1. Eu3SiO6 (#36): DFT-r2SCAN mean Bader atomic volume of europium 16.2 Å^3, mean Bader atomic volume of silicon 2.9 Å^3, mean Bader atomic volume of oxygen 15.2 Å^3
2. SrLa4Bi5 (#71): r2SCAN+rVV10 mean Bader atomic volume of strontium 21.1 Å^3, mean Bader atomic volume of lanthanum 25.4 Å^3, mean Bader atomic volume of bismuth 49.1 Å^3
3. AlPoBr (#14): r2SCAN+rVV10 mean Bader atomic volume of aluminum 9.0 Å^3, mean Bader atomic volume of polonium 49.9 Å^3, mean Bader atomic volume of bromine 42.2 Å^3
4. Th3AmO8 (#166): DFT-r2SCAN mean Bader atomic volume of thorium 17.1 Å^3, mean Bader atomic volume of americium 15.3 Å^3, mean Bader atomic volume of oxygen 13.1 Å^3
5. C10H10Cl5FeN2 (#40): r2SCAN+rVV10 mean Bader atomic volume of nitrogen 12.9 Å^3, mean Bader atomic volume of hydrogen 4.5 Å^3, mean Bader atomic volume of iron 10.4 Å^3, mean Bader atomic volume of carbon 10.2 Å^3, mean Bader atomic volume of chlorine 31.7 Å^3
6. Rb3Tl3CaBr8 (#166): r2SCAN+rVV10 mean Bader atomic volume of rubidium 28.9 Å^3, mean Bader atomic volume of thallium 33.6 Å^3, mean Bader atomic volume of calcium 13.9 Å^3, mean Bader atomic volume of bromine 42.5 Å^3
7. YV2Co2 (#139): DFT-r2SCAN mean Bader atomic volume of yttrium 14.9 Å^3, mean Bader atomic volume of vanadium 12.1 Å^3, mean Bader atomic volume of cobalt 19.0 Å^3
8. cristobalite-type BAsO4: DFT-r2SCAN mean Bader atomic volume of boron 1.1 Å^3, mean Bader atomic volume of arsenic 7.4 Å^3, mean Bader atomic volume of oxygen 15.0 Å^3
9. K6CaCl8 (#225): r2SCAN+rVV10 mean Bader atomic volume of potassium 21.3 Å^3, mean Bader atomic volume of calcium 13.1 Å^3, mean Bader atomic volume of chlorine 37.1 Å^3
10. Ta2NiIr (#123): DFT-r2SCAN mean Bader atomic volume of tantalum 13.6 Å^3, mean Bader atomic volume of nickel 12.8 Å^3, mean Bader atomic volume of iridium 19.9 Å^3
11. Mn2PtTe6 (P-31m): r2SCAN+rVV10 mean Bader atomic volume of manganese 12.6 Å^3, mean Bader atomic volume of platinum 20.5 Å^3, mean Bader atomic volume of tellurium 31.6 Å^3
12. Y5Sb4Te (#139): r2SCAN+rVV10 mean Bader atomic volume of yttrium 16.9 Å^3, mean Bader atomic volume of antimony 42.3 Å^3, mean Bader atomic volume of tellurium 40.8 Å^3